Simulation summary

rhombohedral CsRb<sub>2</sub>Au<sub>3</sub>Bi<sub>2</sub> (space group R-3m, rhombohedral) by LDA → E<sub>form</sub> -0.33 eV/atom
rhombohedral ordered Mg<sub>0.75</sub>Cd<sub>0.25</sub>S (space group R-3m, rhombohedral) by r2SCAN → E<sub>form</sub> -1.45 eV/atom
cubic V<sub>6</sub>IrAu (space group Pm-3, cubic) by PBEsol → E<sub>form</sub> -0.30 eV/atom
rhombohedral Mg<sub>5</sub>S<sub>2</sub>SeTe<sub>2</sub> (space group R3m, rhombohedral) by rMS-RPBEl (remark: doubtful: it includes the strain energy of another functional's geometry) → E<sub>form</sub> -1.14 eV/atom
tetragonal Rb<sub>2</sub>MgI<sub>4</sub> (space group I4/mmm, tetragonal) by PBEsol → E<sub>form</sub> -1.46 eV/atom
orthorhombic W<sub>3</sub>Cr (space group Cmmm, orthorhombic) by r²SCAN-L (remark: doubtful: it includes the strain energy of another functional's geometry) → E<sub>form</sub> 0.11 eV/atom
orthorhombic W<sub>3</sub>VC<sub>4</sub> (space group Cmm2, orthorhombic) by PBEsol → E<sub>form</sub> -0.22 eV/atom
cubic ordered In<sub>0.75</sub>Al<sub>0.25</sub>Sb (space group P-43m, cubic) by PET-OMat-S+D3(BJ) (machine-learned potential) → E<sub>form</sub> -0.03 eV/atom